Calculated properties

Q: What does G0W0@ωB97X-D3(BJ)//ωB97X-D3(BJ) give for gaseous n-C3F7OCF=CF2 (name: perfluoro(propyl vinyl ether)) (remark: not checked against measurements)?
A: The vertical ionization energy from occupied level 13 (counted from the HOMO, degenerate levels as one) is 20.7 eV, the vertical ionization energy from occupied level 14 (counted from the HOMO, degenerate levels as one) is 21.1 eV, the vertical ionization energy from occupied level 15 (counted from the HOMO, degenerate levels as one) is 21.6 eV, the vertical ionization energy from occupied level 16 (counted from the HOMO, degenerate levels as one) is 21.8 eV, the vertical ionization energy from occupied level 17 (counted from the HOMO, degenerate levels as one) is 22.5 eV and the vertical ionization energy from occupied level 18 (counted from the HOMO, degenerate levels as one) is 23.3 eV.

Q: What does r2SCAN+rVV10 give for the reaction Ga* + 3 F* + NH3(g) → Ga vacancy + GaF3(NH3)(g) at a top Ga atom (originally bonded to 5 F) on amorphous-state GaF$_3$ (1.39 nm² cell) (remark: not checked against measurements; one site of one small amorphous model)?
A: The total reaction energy per atom removed is 1.37 eV.

Task: estimate the CCSD(T)//ωB97X-D3(BJ) result for gaseous La(iPrCp) (name: (isopropylcyclopentadienyl)lanthanum) (remark: not checked against measurements; a ground state's spin is unsure; spin-contaminated).
Answer: vertical electron affinity 0.73 eV and adiabatic electron affinity EA_ad 0.76 eV

Task: estimate the r2SCAN meta-GGA result for the vacancy-Ga pair (V$_{\mathrm{In}}$–Ga$_{\mathrm{In}}$) in bixbyite diindium trioxide (Ia-3) (on the In site with 6 O neighbours at a mean 2.19 Å and the In site with 6 O neighbours at a mean 2.19 Å, net spin 1 μB at charge 0 and 0 μB at charge -1) (remark: a lower electronic state was found; the host also self-traps holes; such energies were too low in their lab check).
Answer: E$_{em}$^vert (h⁺ capture, initial q = -1) 0.43 eV

Task: estimate the PBEsol ΔSCF on r2SCAN+rVV10 geometries result for an O atom (in C4H10GaO3; bonded to O and C) of the adsorbed product of the step O-GaEt2* + O3 → O-GaEt(OOOEt)* (earlier: GaEt3 binds at O-H and loses Et as C2H6) on α-cristobalite SiO2(101) with 4.9 single silanols per nm² (coverage 0.61 per nm²) (remark: not checked against measurements; the product may have lower forms).
Answer: O 1s binding energy shift relative to O bonded to O in gas-phase O$_3$ -3.04 eV

Task: estimate the r2SCAN+rVV10//rev-vdW-DF2 result for SiH(CH$_3$)$_3$ adsorbed on the (110) face of molybdenum already covered with 2.3 cyclopentadienyl ligands per square nanometer (1.75 nm² cell) (remark: the same calculation in rev-vdW-DF2 missed its lab check on clean surfaces; an adsorbed state may be short-lived).
Answer: adsorption energy E$_{ads}$ (negative = bound) -0.76 eV

Q: What does HISS give for the vacancy-Mg pair (V$_{\mathrm{O}}$–Mg$_{\mathrm{Al}}$) in α-aluminum(III) oxide (net spin 1 μB at charge 0 and 0 μB at charge -1) (remark: this method missed its lab check)?
A: The trap level E$_t$ − E$_v$ (0/1-) is 5.41 eV and the trap depth E$_c$ − E$_t$ (0/1-) is 4.03 eV.

Q: What does rev-vdW-DF2 give for the reaction CHOH* → HCO* + H* on Al/Cu-terminated η2-CuAl(001) (axes b < c < a)?
A: The O-H bond length in the transition state (breaking bond) is 1.35 angstrom, the abs(ν$_{imag}$) at the TS, rigid slab is 1160 cm-1, the net Bader charge of the adsorbate at the transition state is -1.78 e and the ZPE(TS) − ZPE(reactant state) is -0.18 eV.

Q: What does r2SCAN meta-GGA give for O-site B in IGZO (R3m) (ordered model, (3 Ga + 1 Zn)-coordinated O site, charge +3, B relaxed off the site, like an interstitial beside a vacancy) (remark: its structure depends on the supercell's size)?
A: The minimum principal value of the onsite force-constant tensor Φ$_{ii}$ of the boron atom is 16.4 eV/Å², the B self-force constant in the principal direction of intermediate stiffness is 40.2 eV/Å² and the on-site spring constant k$_{max}$ of boron in the direction of greatest stiffness is 41.3 eV/Å².

Q: What does r2SCAN+rVV10 give for the reaction SiH3(NiPr2) → SiH3* + NiPr2* (dissociative adsorption) on adsorbate-free Ge(100) reconstructed p(2×2) with buckled dimers (1.28 nm² cell) (remark: this method missed its lab check on barriers)?
A: The energy barrier measured from the adsorbed state is 0.66 eV, the E$_{TS}$ − E(separated reactants) is -0.30 eV, the barrier for the reverse reaction is 0.79 eV and the effective energy barrier (largest climb from any state to any later state on the path) is 0.66 eV.

Q: What does rev-vdW-DF2 give for the reaction HCOOH* → HCO* + OH* on Ru(10-15) precovered with 1.8 (Cp) per nm² (1.69 nm² cell)?
A: The C-O bond length in the transition state (breaking bond) is 2.24 angstrom, the abs(ν$_{imag}$) at the TS, rigid slab is 67 cm-1, the net Bader charge of the adsorbate at the transition state is -0.85 e and the ZPE(TS) − ZPE(reactant state) is -0.08 eV.

Task: estimate the PBE0-D4//rev-vdW-DF2 result for gaseous CdBr2 in the saturated vapor over solid CdBr2 (layered structure, space group P63mc, 2 formula units per primitive cell) (remark: the same calculation in rev-vdW-DF2 missed its lab check on differences between like compounds; melting and decomposition are ignored).
Answer: vapour-phase mole fraction at the temperature where the vapour pressure reaches 1 Torr 1